Computed values

Crystal & Space group & Method & Result \\
\hline
In2S7Sn3 & P21/m & DFT (r2SCAN) & electrons per atom (filled shells, In 5s) 0.9; band centre from the valence band top (filled shells, In 5s) -6.44 eV; electrons per atom (filled shells, In 5p) 1.5; electrons per atom (filled shells, Sn 5s) 1.6; band centre from the valence band top (filled shells, Sn 5s) -6.12 eV; electrons per atom (filled shells, Sn 5p) 1.7 \\
Cu2La5Zn5 & C2/m & DFT (r2SCAN) & electrons per atom (filled shells, Zn 3d) 9.9; band centre from the Fermi level (filled shells, Zn 3d) -7.32 eV \\
Ge4Ni3PtY2 & P-4m2 & DFT (r2SCAN) & electrons per atom (filled shells, Ge 4s) 1.4; band centre from the Fermi level (filled shells, Ge 4s) -9.42 eV; electrons per atom (filled shells, Ge 4p) 3.0; band centre from the Fermi level (filled shells, Ge 4p) -3.79 eV \\
GeSe4Y6 & Cmcm & r2SCAN+rVV10 & electrons per atom (filled shells, Y 4d) 2.1; band centre from the Fermi level (filled shells, Y 4d) -2.90 eV; electrons per atom (filled shells, Ge 4s) 1.4; band centre from the Fermi level (filled shells, Ge 4s) -8.49 eV; electrons per atom (filled shells, Ge 4p) 3.2; band centre from the Fermi level (filled shells, Ge 4p) -2.28 eV \\
C4La2Ru & Ibam & DFT (r2SCAN) & electrons per atom (filled shells, La 5d) 1.8; band centre from the Fermi level (filled shells, La 5d) -3.25 eV; electrons per atom (filled shells, La 4f) 0.2; band centre from the Fermi level (filled shells, La 4f) -2.28 eV; electrons per atom (filled shells, Ru 4d) 7.0; band centre from the Fermi level (filled shells, Ru 4d) -2.89 eV \\
tetragonal barium carbide & I4/mmm & DFT (r2SCAN) & electrons per atom (filled shells, Ba 5p) 6.0; band centre from the valence band top (filled shells, Ba 5p) -11.35 eV; electrons per atom (filled shells, C 2p) 3.3; band centre from the valence band top (filled shells, C 2p) -1.57 eV \\
P2PdS3Sc6 & C2/m & DFT (r2SCAN) & electrons per atom (filled shells, S 3p) 4.8; band centre from the Fermi level (filled shells, S 3p) -5.20 eV \\
CuHoPb & P63mc & DFT (r2SCAN) & electrons per atom (filled shells, Ho 5d) 2.2; band centre from the Fermi level (filled shells, Ho 5d) -2.63 eV; electrons per atom (filled shells, Cu 3d) 9.7; band centre from the Fermi level (filled shells, Cu 3d) -3.48 eV; electrons per atom (filled shells, Pb 6s) 1.5; band centre from the Fermi level (filled shells, Pb 6s) -9.54 eV \\
Sr3Cu3(PO4)4 & C2/c & r2SCAN+U & electrons per atom (filled shells, Cu 3d) 9.2; band centre from the valence band top (filled shells, Cu 3d) -3.53 eV; electrons per atom (filled shells, P 3p) 1.0; band centre from the valence band top (filled shells, P 3p) -5.21 eV; electrons per atom (filled shells, O 2p) 5.1; band centre from the valence band top (filled shells, O 2p) -3.08 eV \\
K2AgMnBr6 & P21/c & r2SCAN+U+rVV10 & electrons per atom (filled shells, K 3p) 6.0; band centre from the Fermi level (filled shells, K 3p) -12.54 eV; electrons per atom (filled shells, Ag 4d) 9.7; band centre from the Fermi level (filled shells, Ag 4d) -3.14 eV; electrons per atom (filled shells, Mn 3d) 5.2; band centre from the Fermi level (filled shells, Mn 3d) -3.87 eV \\
CsRb2LuTe3 & C2/m & r2SCAN+rVV10 & electrons per atom (filled shells, Cs 5p) 6.0; band centre from the valence band top (filled shells, Cs 5p) -7.92 eV; electrons per atom (filled shells, Rb 4p) 6.0; band centre from the valence band top (filled shells, Rb 4p) -10.91 eV; electrons per atom (filled shells, Lu 5d) 1.9; electrons per atom (filled shells, Lu 4f) 14 \\
CaGaNi4 & Cmmm & DFT (r2SCAN) & electrons per atom (filled shells, Ni 3d) 8.9; band centre from the Fermi level (filled shells, Ni 3d) -1.66 eV; electrons per atom (filled shells, Ga 4s) 1.4; band centre from the Fermi level (filled shells, Ga 4s) -7.17 eV; electrons per atom (filled shells, Ga 4p) 2.7; band centre from the Fermi level (filled shells, Ga 4p) -3.39 eV \\
PtYb2 & Pnma & DFT (r2SCAN) & electrons per atom (filled shells, Yb 5d) 1.6; band centre from the Fermi level (filled shells, Yb 5d) -2.62 eV; electrons per atom (filled shells, Yb 4f) 13.7; band centre from the Fermi level (filled shells, Yb 4f) -0.32 eV; electrons per atom (filled shells, Pt 5d) 9.0; band centre from the Fermi level (filled shells, Pt 5d) -3.49 eV \\
FeIrO6Pd & P-31c & r2SCAN+U & electrons per atom (filled shells, O 2p) 4.9; band centre from the Fermi level (filled shells, O 2p) -4.10 eV \\
Na2YSbTe4 & P2/m & r2SCAN+rVV10 & electrons per atom (filled shells, Te 5p) 4.7; band centre from the valence band top (filled shells, Te 5p) -1.97 eV \\
AlFeKMg2O12Si3 & P1 & r2SCAN+U & electrons per atom (filled shells, Si 3p) 0.9; band centre from the valence band top (filled shells, Si 3p) -5.15 eV; electrons per atom (filled shells, O 2p) 5.2; band centre from the valence band top (filled shells, O 2p) -2.95 eV \\
PdPt10In6 & C2/m & DFT (r2SCAN) & electrons per atom (filled shells, In 5p) 2.0; band centre from the Fermi level (filled shells, In 5p) -4.34 eV \\
O8Se3Sr2 & P-1 & DFT (r2SCAN) & electrons per atom (filled shells, Se 4p) 2.1; band centre from the valence band top (filled shells, Se 4p) -4.53 eV; electrons per atom (filled shells, O 2p) 5.0; band centre from the valence band top (filled shells, O 2p) -2.33 eV \\
ZnSeO3·H2O & P21/c & r2SCAN+rVV10 & electrons per atom (filled shells, O 2p) 5.0; band centre from the valence band top (filled shells, O 2p) -3.18 eV \\
O12PuRb4U3 & C2/m & r2SCAN+U & electrons per atom (filled shells, Rb 4p) 5.9; band centre from the valence band top (filled shells, Rb 4p) -9.80 eV; electrons per atom (filled shells, U 6d) 1.7; band centre from the valence band top (filled shells, U 6d) -3.73 eV; electrons per atom (filled shells, U 5f) 2.5; band centre from the valence band top (filled shells, U 5f) -1.92 eV \\
NiZr2Se4 & C2/m & DFT (r2SCAN) & electrons per atom (filled shells, Ni 3d) 8.8; band centre from the Fermi level (filled shells, Ni 3d) -2.02 eV; electrons per atom (filled shells, Zr 4d) 2.9; electrons per atom (filled shells, Se 4p) 4.5; band centre from the Fermi level (filled shells, Se 4p) -4.04 eV \\
Ba2Cu2HgO6Sr & P4/mmm & r2SCAN+U & electrons per atom (filled shells, Ba 5p) 5.9; band centre from the valence band top (filled shells, Ba 5p) -11.52 eV; electrons per atom (filled shells, Cu 3d) 9.3; band centre from the valence band top (filled shells, Cu 3d) -3.97 eV; electrons per atom (filled shells, Hg 5d) 9.6; band centre from the valence band top (filled shells, Hg 5d) -7.65 eV \\
AgBa2Ge4Pd3 & P-4m2 & DFT (r2SCAN) & electrons per atom (filled shells, Ge 4s) 1.6; band centre from the Fermi level (filled shells, Ge 4s) -8.33 eV; electrons per atom (filled shells, Ge 4p) 3.1; band centre from the Fermi level (filled shells, Ge 4p) -2.59 eV \\
Pd9Sn2Te & P4/mmm & DFT (r2SCAN) & electrons per atom (filled shells, Te 5s) 1.8; band centre from the Fermi level (filled shells, Te 5s) -12.37 eV; electrons per atom (filled shells, Te 5p) 3.9; band centre from the Fermi level (filled shells, Te 5p) -5.24 eV \\